Calculated properties

Q: What does r2SCAN on r2SCAN+rVV10 geometries give for a surface Ru atom (bonded to 9 Ru, and to Cl and Hf of the adsorbate; level with the adsorbate-free surface's top heavy atom) beside intact adsorbed HfCp2Cl2 on bare Ru(0001) slab (adsorption density 0.99 nm⁻²) (remark: partly dissociated, with a bond stretched by over 18%)?
A: The ground-state QTAIM charge of Ru is 0.04 e and the Bader charge of Ru with the core hole (hole charge included) is -0.23 e.